Q: What does r²SCAN0 give for Cs2BaO2 in P-1?
A: The calculated minimum vertical band gap is 3.232 eV.

Task: estimate the HSE result for InLi₆Ba₂ in P-3m1 (uniaxial strain ∥ [0001]: +3%, transverse dimensions constant) (remark: doubtful: the k-mesh, or the interpolation on it, may be too coarse).
Answer: density of states within about 0.2 eV of the Fermi energy 0.417 states/eV per atom, E_strained − E_unstrained 1.373 meV atom⁻¹ and axial stress under uniaxial loading (tensile positive) 0.632 GPa